Computed values

At the HSE06 level, La3P2N in Pnma, orthorhombic shows an atomic volume of 26 Å³ per atom.
At the r2SCAN+rVV10 level, the (0001) surface of CaMgW2N4 in P-3m1 shows an ionisation energy of 3.4 eV.
At the r2SCAN level, the (100) surface of SrCa2Ru2O7 in Cmc21 (remark: on (100), with the saddle 1.00 eV below the gas) shows an energy barrier for dissociating gaseous H2O on the surface (r²SCAN) of 0.00 eV.
According to LDA, CoRhGe2 (cobalt rhodium germanide) in Pmn21, orthorhombic has a mass per unit volume of 9.40 g cm⁻³ and a DOS at EF of 0.61 per eV per atom.
At the r2SCAN level, Sr8CrNb15O48 in P1 shows a ΔEf of -3.1 eV per atom.
At the r2SCAN level, YSF in P63/mmc shows a mass per unit volume of 3.92 g cm⁻³, an energy above the convex hull of competing phases of 38 meV atom⁻¹ and a cohesive energy Ec of 5.95 eV per atom. When YSF (P63/mmc) is measured, the density is 3.93 g/cm³ (hexagonal β, 293 K, directly measured, not X-ray, direct density measurement).
At the PBEsol level, a (010) slab of La3BC2N in Cmcm, orthorhombic shows a WF of 2.2 eV.
At the r2SCAN+rVV10 level, V_Se⁰ in Sr3LaSbTe2Se in R3m, rhombohedral (μ_Se at the Se-rich limit) shows a formation energy of 5.2 eV.
At the r2SCAN+rVV10 level, Sr4Mg2RuO4 (strontium magnesium ruthenium oxide) in I4/mmm, tetragonal shows a mass per unit volume of 5.03 g cm⁻³, an energy above the convex hull of competing phases of 97 meV atom⁻¹ and a cohesive energy Ec of 4.83 eV per atom.
At the r2SCAN level, ScHf2TaCo4Sb4 in P-42m, tetragonal shows an atomic volume of 18 Å³ per atom.
At the r2SCAN+rVV10 level, RbAg2TaTe4 (rubidium silver tantalum telluride) in I-42m, tetragonal shows a theoretical band gap Eg of 0.2 eV.
At the DD-r2SCANH with spin-orbit coupling level, Ga5Al3GeO14 in P1 shows a theoretical band gap Eg of 6.6 eV.